Computed values

amorphous CaMgSi2O6, reaction Si-O + HF → Si-F + H-O of one molecule with one Si-O bond, at one 1.65 Å bond picked as typical, with the attacked Si bonded to 4 O, and the leaving O to 2 Si at an angle of 121° to the bond by transition-state theory on r2SCAN+rVV10 (remark: not checked against measurements; a learned potential made the glass; other bonds change too; may be several orders of magnitude too high; the search is unsure in glasses with a metal; includes the molecule's move from another atom, where it may react more easily; rough, as the saddle's unstable mode wasn't resolved; no tunnelling or back reaction) -> log10 of the rate constant in s⁻¹ (once the molecule is beside the bond, 25 °C) -18.5